DFT results

With WC, we obtain for the CuAu5(10-10) surface [P-62m] (film 4.2 angstroms in thickness) a density of states within about 0.2 eV of the Fermi energy of 0.257 states/eV per atom. With DD-r2SCANH, we obtain for neutral Xe at an interstitial site in magnesium hafnate [R-3] (70-atom supercell) a theoretical largest energy gap near the Fermi level of 6.485 eV and a theoretical E_gap (HOMO-LUMO) of 6.485 eV. Calculations on Mo8Nb [I4/mmm] with PET-OMAD-S (machine-learned potential) yield a K0 of 246 GPa. Calculations on CoMn2O6 [P-31m] with rVV10 (remark: doubtful) yield a lowest zone-centre optic mode frequency (negative when imaginary) of 174.1 1/cm. With r2SCAN, we obtain for Ga2AgS3I [Cm] a theoretical largest energy gap near the Fermi level of 1.514 eV and a theoretical E_gap (HOMO-LUMO) of 1.514 eV. Calculations on the RhMgSr2O6(100) surface [I4/m] (film 11.0 angstroms in thickness) with PBEsol (remark: not the ground state; doubtful) yield a net magnetization of 0.1 μB per atom. Calculations on the Al5FeMn4(110) surface [P4/mmm] (film 7.9 angstroms in thickness) with PBEsol+DMFT yield a theoretical energy gap of 0.0 eV. With MACE-MPA-0 (machine-learned potential), we obtain for the (110) surface of Zr4ZnIn [C2/m] (3.6 Å film) a surface energy σ of 1.6 J/m^2. Calculations on the ZnAu2PtSc4(11-20) surface [R-3m] (film 11.7 angstroms in thickness) with PBEsol yield an electron work function of 3.7 eV. Calculations on a neutral S-site vacancy (site 6 of 8) in ordered Hf0.5Zr0.25Ti0.25S2 [P3m1] (36-site supercell, all Δμ = 0 relative to the elemental phases) with vdW-DF-C09 (remark: doubtful: it includes the strain energy of another functional's geometry) yield a defect formation energy of 2.1 eV. With rMS-RPBEl, we obtain for PtSn3S5Te3 [Cm] a density of states within about 0.4 eV of the Fermi energy of 0.189 states/eV per atom. With HSE06, we obtain for BiSc4S3 [Pmmm] a theoretical energy gap of 0.0 eV. With r2SCAN, we obtain for Pb on the Ge site (site 2 of 2) in Ge2Si5C5Sn2 [R3m] (1/6 substitution) a density of states within about 0.4 eV of the Fermi energy of 0.141 states/eV per atom. With HSE06, we obtain for Ti on the Sc site in Zr3ScO [Pm-3m] (1/8 substitution) a density of states within about 0.4 eV of the Fermi energy of 0.698 states/eV per atom. With PBEsol, we obtain for the Bi2S2Se(100) surface [Immm] (film 12.2 angstroms in thickness) (remark: doubtful: the cells may differ in a second way, such as a distortion that only some of them made, so their differences needn't come from the stated change) a surface energy σ of 0.3 J/m^2. With LDA, we obtain for a (0001)-oriented film of Co3Ti (thickness of about 8 Å, with substitution of the outermost Ti by Mn) a density of states within about 0.2 eV of the Fermi energy of 1.450 states/eV per atom, a spin polarization near EF of -3.62 % and a largest on-site spin moment of 1.616 μ_B. Calculations on a neutral O vacancy (site 1 of 7) in Mg3CdZn3O7 [Cm] (28-atom cell, from the pure elements) with r2SCAN+rVV10 yield a defect formation energy of 3.7 eV. Calculations on the sodium nickel oxide(100) surface [Pmmn] (film 4.2 angstroms in thickness) with HSE12 yield a largest on-site spin moment of 1.664 μ_B. Calculations on a neutral Cl vacancy (next to 3 Cd) in a sheet of MgCd2Cl6 (27-atom cell) with MS1 (remark: doubtful) yield an ionization energy of 5.5 eV. Calculations on CoPt5 [P4/mmm] with SevenNet-0 (machine-learned potential) yield a lowest zone-centre optic mode frequency (negative when imaginary) of 34.65 1/cm. With LDA, we obtain for the IrCs2OCl5(001) surface [Cmcm] (film 12.9 angstroms in thickness) (remark: doubtful: it includes the strain energy of another functional's geometry) a surface energy σ of 0.2 J/m^2. Calculations on the (100) surface of Hf3Te [I-4] (11.1 Å film) with PBEsol yield an electron work function of 3.6 eV. With optB86b-vdW, we obtain for Zn2PdTa [P4/mmm] (remark: doubtful: it includes the strain energy of another functional's geometry) a formation energy of -0.2 eV atom⁻¹. Calculations on Ru2Nb2CN [Imma] with LDA yield a density of states within about 0.4 eV of the Fermi energy of 0.686 states/eV per atom.